[r2SCAN+rVV10] CaSn4Te5 (R-3m): shear modulus μ = 29 GPa, Young's modulus = 72 GPa
[r2SCAN+U] monoclinic Li3Fe2F7 (C2/c): shear modulus μ = 26 GPa, Young's modulus = 68 GPa
[DFT (r2SCAN)] orthorhombic TbRhAs (Pnma): shear modulus μ = 67 GPa, Young's modulus = 173 GPa
[r2SCAN+rVV10] NASICON-type AgZr2(PO4)3: shear modulus μ = 44 GPa, Young's modulus = 118 GPa
[DFT (r2SCAN)] monoclinic Ga2Ge2O7 (C2/c): shear modulus μ = 55 GPa, Young's modulus = 141 GPa
[DFT (r2SCAN)] tetragonal Ti4FeSb2 (I4/mcm): shear modulus μ = 63 GPa, Young's modulus = 155 GPa
[r2SCAN+rVV10] cubic Pr4RuAg (F-43m): shear modulus μ = 16 GPa, Young's modulus = 43 GPa
[DFT (r2SCAN)] Ba24Ge7O36(CO4) (I-4m2): shear modulus μ = 37 GPa, Young's modulus = 97 GPa
[DFT (r2SCAN)] monoclinic CaNb4O8 (Cm): shear modulus μ = 98 GPa, Young's modulus = 249 GPa
[r2SCAN+U] K2NiO2 (I4/mmm): shear modulus μ = 16 GPa, Young's modulus = 42 GPa
[r2SCAN+U] triclinic Zn7Mo6O24 (P-1): shear modulus μ = 22 GPa, Young's modulus = 57 GPa
[r2SCAN+U] ZnFeRhO4 (Imma): shear modulus μ = 62 GPa, Young's modulus = 167 GPa
[DFT (r2SCAN)] tetragonal Cr5Rh (P4/mmm): shear modulus μ = 101 GPa, Young's modulus = 240 GPa
[DFT (r2SCAN)] rhombohedral InAsO3 (R3m): shear modulus μ = 25 GPa, Young's modulus = 69 GPa
[DFT (r2SCAN)] orthorhombic ordered Cd0.2Zn0.8Te0.8S0.2 (Imm2): shear modulus μ = 24 GPa, Young's modulus = 62 GPa
[DFT (r2SCAN)] rhombohedral Ba2Mg17 (R-3m): shear modulus μ = 22 GPa, Young's modulus = 55 GPa